Calculated properties

diamond cubic Si (space group Fd-3m), interstitial Tc, charge 0, spin 1/2, about D2d symmetry, nucleus: Si with 4 Si at 2.35 to 2.36 Å, 8.17 Å from the atom with the most spin, mean of 8 alike by r2SCAN on HSE06 geometries (remark: sensitive to the k-mesh) => net spin within the atom's Voronoi cell 0.004 electrons
beta-Si$_3$N$_4$, Ge dopant on a Si site next to an O interstitial, charge -1, spin 1/2, about C1 symmetry, nucleus: Si with 1 O at 1.76 Å and 4 N at 1.77 to 1.90 Å, 1.76 Å from the atom with the most spin by r2SCAN on HSE06 geometries (remark: this charge is never the stable one) => net spin within the atom's Voronoi cell -0.011 electrons
monoclinic HfO2 (space group P21/c), Al on Hf's site next to interstitial H, charge +1, spin 1/2, about C1 symmetry, nucleus: Hf with 7 O at 2.02 to 2.25 Å, 2.2 Å from the atom with the most spin by DD-PBE0 on HSE06 geometries (remark: a lower, rearranged state exists) => net spin within the atom's Voronoi cell -0.007 electrons
monoclinic ZrO2 (space group P21/c), Cl on O's site, charge 0, spin 1/2, on the O site with 3 Zr at a mean 2.09 Å, about C1 symmetry, nucleus: Zr with 7 O at 2.06 to 2.30 Å, 3.3 Å from the atom with the most spin by PBEsol on HSE06 geometries => net spin within the atom's Voronoi cell 0.028 electrons
4H-SiC (space group P63mc), Cu on Si's site, 4H polytype, charge -1, spin 1, on the hexagonal site of Si, about C3v symmetry, nucleus: Si with 4 C at 1.84 to 1.90 Å, 3.14 Å from the atom with the most spin, mean of 3 alike by DD-PBE0 on HSE06 geometries (remark: not fully relaxed) => net spin within the atom's Voronoi cell 0.003 electrons
wurtzite GaN (space group P63mc), B on Ga's site next to a vacancy of Ga, charge -2, spin 1/2, about C1 symmetry, nucleus: Ga with 4 N at 1.93 to 2.00 Å, 2.0 Å from the atom with the most spin by PBEsol on HSE06 geometries => net spin within the atom's Voronoi cell -0.001 electrons
zinc blende SiGe, Si vacancy defect, an ordered alloy, charge +1, spin 1/2, about C3v symmetry, nucleus: Si with 4 Ge at 2.40 to 2.41 Å, 9.82 Å from the atom with the most spin, mean of 3 alike by DD-PBE0 on HSE06 geometries (remark: sensitive to the k-mesh) => net spin within the atom's Voronoi cell 0.006 electrons
bixbyite In$_2$O$_3$ (space group Ia-3), In vacancy defect next to a H interstitial, charge -1, spin 1/2, on the In site with 6 O at a mean 2.19 Å, about C1 symmetry, nucleus: In with 6 O at 2.06 to 2.29 Å, 2.29 Å from the atom with the most spin by HSE06 (remark: this charge is never the stable one) => net spin within the atom's Voronoi cell -0.005 electrons, atomic s spin population ρ$_s$ (PAW sphere) -0.002 electrons, p contribution to the site's PAW-sphere spin magnetisation -0.005 electrons, d-orbital spin population in the atom's PAW sphere -0.001 electrons
ZrHfO$_4$ (space group Pc), N interstitial, polar orthorhombic phase, Hf and Zr in alternate (001) planes, charge -2, spin 1/2, about C1 symmetry, nucleus: Hf with 7 O at 2.06 to 2.35 Å and 1 N at 2.46 Å, 2.46 Å from the atom with the most spin by DD-PBE0 on HSE06 geometries (remark: this charge is never the stable one) => net spin within the atom's Voronoi cell 0.034 electrons
low quartz (SiO$_2$), Mg dopant on a Si site next to a F interstitial, charge -2, spin 1/2, about C1 symmetry, nucleus: Si with 4 O at 1.64 to 1.69 Å and 1 F at 1.77 Å, 1.67 Å from the atom with the most spin by r2SCAN on HSE06 geometries => net spin within the atom's Voronoi cell -0.016 electrons
ZnGaInO$_4$ (space group P2/m), Mg dopant on a Zn site next to a F interstitial, Ga and Zn ordered in rows, charge 0, spin 1/2, about C1 symmetry, nucleus: Ga with 5 O at 1.88 to 2.12 Å, 3.55 Å from the atom with the most spin by DD-PBE0 on HSE06 geometries (remark: a lower, rearranged state exists) => net spin within the atom's Voronoi cell 0.001 electrons
ZB InP, In vacancy defect, charge -2, spin 1/2, about C3v symmetry, nucleus: In with 4 P at 2.56 Å, 4.79 Å from the atom with the most spin, mean of 3 alike by HSE06 => net spin within the atom's Voronoi cell -0.001 electrons, atomic s spin population ρ$_s$ (PAW sphere) -0.001 electrons, p contribution to the site's PAW-sphere spin magnetisation -0.002 electrons, d-orbital spin population in the atom's PAW sphere 0.001 electrons